According to r2SCAN, YAG (yttrium aluminium garnet) (Ia-3d, no. 230) has a crystallographic density D_x of 4.55 g cm⁻³, an energy above the lowest-energy combination of other phases of -21 meV per atom and an atomization energy per atom of 6.80 eV atom⁻¹. In experiments on it, the density is 4.56 g/cm³ (298 K, Ce-activated).